KTlCr2F6 (space group Fm-3m, no. 225) (+3% equibiaxial strain in (001), other strain components zero) was studied in MACE-MPA-0 (machine-learned potential) (remark: doubtful: this method may have relaxed the cell to another structure than the given one), where its strain-induced change in total energy equals -11.73 meV per atom and its average in-plane normal stress (+ tensile, − compressive) equals 2.828 GPa.
Within r2SCAN meta-GGA, a sheet of BiSbSe3 (+1% biaxial strain in its plane) is found to have a strain-induced change in total energy of 1.566 meV per atom and an average in-plane stress (tensile positive) of 0.936 N/m.
C54 TiSi2 (+3% equibiaxial strain in (001), other strain components zero) was studied in PET-OMat-S (machine-learned potential), where its strain-induced change in total energy equals 22.14 meV per atom and its average in-plane normal stress (+ tensile, − compressive) equals 7.841 GPa.
WMo2N3 (space group P-6m2) (+2% biaxial strain in the (11-20) plane) was studied in r2SCAN meta-GGA (remark: doubtful), where its strain-induced change in total energy equals 18.32 meV per atom.